Computed values

formula, symmetry, method, result
dimerized surface with HO–Si–NH–Si(O)–Cl units, -, "VASP (PBE, half hole)", O 1s core-level shift -0.53 eV; Si 2p chemical shift for the left atom 1.32 eV; Si 2p chemical shift for the right-hand atom 2.01 eV
PdAu2TiO6, #12, DD-r2SCANH with spin-orbit coupling, lowest direct band-to-band transition energy minus band gap in DD-r2SCANH 0.24 eV
LaRuP, #129, DFT-r2SCAN, formation energy from the elements -1.11 eV/atom
Cu2GeI4, P2/m, DFT-r2SCAN, r2SCAN high-frequency relative permittivity 6.55